Calculated properties

[HSE06-D3(BJ)//r2SCAN+rVV10] Cl-capped silicon (100)-(2×1) surface, one Cl on each atom of the dimers, reaction Cl* + Si2H6 → H* + SiH2(SiH3)Cl, 1.18 nm² surface unit cell (remark: r2SCAN+rVV10 missed its lab check on barriers; a lower, reacted state exists): activation barrier from the adsorbed state = 1.53 eV
[RPBE//r2SCAN+rVV10] amorphous SiO₂ surface bearing 4.1 OH groups per nm², reaction O-H* + (O)2TaCl3* → (O)3TaCl2* + HCl (later ligand exchange; following O-H* + TaCl5 → O-TaCl4* + HCl and then O-H* + O-TaCl4* → (O)2TaCl3* + HCl; the grafted Ta is bonded to two O of the surface), surface cell area 1.45 nm² (remark: r2SCAN+rVV10 missed its lab check on barriers; may be largely strain; one patch of a glass that a learned potential made): Ea = 1.30 eV, ΔE‡_rev (adsorbed products) = 0.55 eV